Computed values

Within r2SCAN meta-GGA, an oxygen vacancy close to the interface between amorphous Al₂O₃ and (2̄01) β-Ga₂O₃ (6.0 Å inside β-phase Ga₂O₃ from interface #1) (remark: one site in one model; the same calculation in HSE06 missed its lab check) is found to have a thermodynamic transition level ε(+2/0) relative to the β-Ga₂O₃ VBM of 2.28 eV.